Calculated properties

the reaction Ru(C2H5)Cp(CO)2* → Ru(C2H4)Cp(CO)2* + H* on Ru(0001) precovered with 7.5 NH per nm², 1.59 nm² cell
functional: rev-vdW-DF2
remark: this method missed its lab check on clean surfaces' barriers
activation energy from the adsorbed reactant: 0.97 eV
apparent activation energy relative to the gas-phase reactant: -0.86 eV
ΔETS relative to the clean surface (gas-phase reference for both): 1.25 eV

H adatom on the Al-terminated (110) surface of Al3Ta
functional: rev-vdW-DF2
remark: this method missed its lab check
E_form (ref. H2(g)): 0.06 eV

reaction Ir(C2H4)2(Cp)* → Ir(cyclo[CCHCHCHCH])(C2H4)2* + H* on Ir(211) precovered with 5.5 H per nm², 1.82 nm² cell
functional: optB88-vdW//rev-vdW-DF2
remark: the same calculation in rev-vdW-DF2 missed its lab check on clean surfaces' barriers
activation energy from the adsorbed reactant: 1.03 eV
apparent activation energy relative to the gas-phase reactant: -1.47 eV

bare β-Ga2O3(010), reaction Ga* + 3 HCl(g) + TMEDA(g) → Ga vacancy holding 3 H + GaCl3(TMEDA)(g) (TMEDA = tetramethylethylenediamine) at a top Ga atom (originally bonded to 3 O), 1.37 nm² cell
functional: ωB97M-V//r²SCAN+rVV10
remark: not checked against measurements; the surface is metastable, as it has a lower form
ΔE_rxn per atom removed (overall reaction): -5.60 eV

MoNi4 (space group I4/m), r2SCAN structure
functional: DFT-r2SCAN
ρλ along the a axis at constant λ: 12.1 ×10⁻¹⁶ Ω m²
ρ₀λ product along c (constant mean free path approximation): 8.88 ×10⁻¹⁶ Ω m²
resistivity × mean free path (constant MFP, based on direction-averaged conductivity): 10.8 ×10⁻¹⁶ Ω m²

gaseous Si(vinyl)F2, name: difluoro(vinyl)silicon
functional: ωB97X-D3(BJ)
distance from the silicon centre to a ligand carbon atom: 1.852 Å
distance from the silicon centre to a ligand fluorine atom: 1.602 Å
smallest C–Si–F valence angle: 108 degrees
maximum bond angle θ(C-Si-F): 110 degrees
F–Si–F angle: 107 degrees

bare Cu(111) versus methylated amorphous SiO2 (a model of SiOCH), with 2.8 Si-CH3 and 1.4 OH per nm², initial uptake of bis(cyclopentadienyl)cobalt after the inhibitor butanethiol (100 Pa; a layer with a one-molecule gap in each cell wherever it stays), precursor at 10 Pa
functional: transition-state theory on r²SCAN+rVV10 (no better than guessing on published processes)
remark: this method missed its lab check on sticking probabilities; first steps on ideal surfaces, not a film's selectivity; one patch of a glass that a learned potential made; the slab may have a lower form; this approach missed its lab check on selectivity; uptake on Cu(111) is rough
log10 of the uptake rate ratio of Cu(111) to SiOCH at 150 °C: -12.5
log10 of the uptake rate ratio of Cu(111) to SiOCH at 250 °C: -10.4

surface reaction Rh(C2H4)2_ads → Rh(C2H4)_ads + C2H4_ads over Rh(111)
functional: harmonic transition-state theory on RPBE//rev-vdW-DF2
200 °C forward rate constant, log10(k/s⁻¹): 10.7
300 °C forward rate constant, log10(k/s⁻¹): 10.9
400 °C forward rate constant, log10(k/s⁻¹): 11.1
log10 of the reverse reaction rate per site in s⁻¹ at unit coverages and 300 °C: 8.5

Co-Be compound CoBe12 (space group I4/mmm), r2SCAN structure
functional: HSE06 + Boltzmann transport with a constant mean free path
remark: the same calculation in r2SCAN missed its lab check
single-band carrier concentration at 295 K from the absolute value of the mean RH: 3.38 ×10²² cm⁻³
μ_Hall/ℓ (T = 295 K, MFP ℓ in nm): 0.896 cm²/(V s)

bare NiAl (110) substrate, surface Al atom (bonded to 6 Ni and 4 Al, and to Co of the adsorbate; level with the adsorbate-free surface's top heavy atom) beside intact adsorbed CoCp(CO)2, coverage 1.08 per nm²
functional: r²SCAN ΔSCF on r²SCAN+rVV10 geometries
remark: its lab check passed, but had no case like this
Al 2p3/2 core-level shift with respect to the substrate line: -0.07 eV
initial-state Al 2p3/2 chemical shift referenced to the substrate signal: 0.08 eV
final-state component of the Al 2p3/2 CLS (referenced to the substrate line): -0.15 eV

NH2 over hydroxylated h-La2O3(0001) (hexagonal, 10.0 OH per nm²), coverage 0.83 per nm², intact
functional: r²SCAN+rVV10
remark: not checked against measurements; one of several forms of this termination; the surface is metastable, as it has a lower form
adsorbate binding energy Eb (more negative = stronger binding): -0.65 eV

gaseous IrF3(OH), name: trifluoro(hydroxo)iridium
functional: PBE0-D3(BJ)//ωB97X-D3(BJ)
remark: not checked against measurements; a ground state's spin is unsure
adiabatic ionisation energy: 11.22 eV